First-principles data

According to DFT (LDA), the orthorhombic NiRuGe2 (100) surface (space group Pmn2_1) (7.9 Å film) (remark: doubtful: it includes the strain energy of another functional's geometry) has a surface energy of 1.96 J/m2.
At the DFT-PBE level, the trigonal AlCrTiC (10-10) surface (space group P-3m1) (10.3 Å film) (remark: doubtful) shows a surface energy of 2.75 J/m2.
At the PET-OMat-S (machine-learned potential) level, the monoclinic MoW2Ta (001) surface (space group C2/c) (4.5 Å film) shows a surface energy of 2.82 J/m2.
According to DFT-PBE, a (110)-oriented surface of monoclinic CaV2O6 (calcium metavanadate) (space group C2/m) (6.8 Å film) (remark: doubtful: it includes the strain energy of another functional's geometry) has a surface energy of 0.39 J/m2.
At the DFT-PBEsol level, the (0001) surface of Au3Mg2 (space group P-3m1) (11.2 Å film) shows a surface energy of 0.78 J/m2.
At the DFT (LDA) level, the orthorhombic Co2VTiSi2 (100) surface (space group Pmn2_1) (5.4 Å film) (remark: doubtful: it includes the strain energy of another functional's geometry) shows a surface energy of 3.20 J/m2.
According to PET-MAD-S 1.6 (machine-learned potential), the (110) surface of Si2CGe (space group Pmc21) (9.0 Å film) has a surface energy of 0.97 J/m2.
According to DFT-PBE, the (100) surface of HfZrO4 (space group P21) (5.0 Å film) (remark: doubtful: it includes the strain energy of another functional's geometry) has a surface energy of 1.59 J/m2.
At the DFT-PBE level, the tetragonal Pb2Mg2Ba (100) surface (space group P4/nmm) (4.9 Å film) (remark: doubtful: it includes the strain energy of another functional's geometry) shows a surface energy of 0.51 J/m2.
At the DFT-r2SCAN level, a (110)-oriented surface of osbornite (titanium nitride) (10.3 Å film) (remark: doubtful: it includes the strain energy of another functional's geometry) shows a surface energy of 2.98 J/m2.
According to WC, the dhcp lanthanum (0001) surface (space group P6_3/mmc) (21.2 Å film) (remark: doubtful: it includes the strain energy of another functional's geometry) has a surface energy of 0.76 J/m2.
According to PET-OMat-S+D3(BJ) (machine-learned potential), the (10-10) surface of MgLiP (space group P-62m) (22.7 Å film) has a surface energy of 1.35 J/m2.
According to MACE-MPA-0 (machine-learned potential), the trigonal Pb6S5Se (10-10) surface (space group P-3m1) (10.9 Å film) has a surface energy of 0.29 J/m2.
At the LAK level, the anatase titanium dioxide (110) surface (space group I4_1/amd) (6.7 Å film) (remark: doubtful: it includes the strain energy of another functional's geometry) shows a surface energy of 1.67 J/m2. Measurements on TiO2 (anatase, I41/amd) find a mean surface energy of 0.7 J/m².
At the r2SCAN+rVV10 level, the (11-20) surface of AlBNSb (space group P3m1) (5.1 Å film) (remark: doubtful: it includes the strain energy of another functional's geometry) shows a surface energy of 0.62 J/m2.
According to MACE-MPA-0 (machine-learned potential), the tetragonal Mo2WNb2 (101) surface (space group I4/mmm) (9.4 Å film) has a surface energy of 2.94 J/m2.